crystal  symmetry  theory  result
PN3S2Cl4  P1  r²SCAN+D4  volume 22.6 Å³ per atom
triclinic Fe2 O7 V2  P1̄  r²SCAN+U  density 4.83 g/cm³; energy above competing phases 14 meV/atom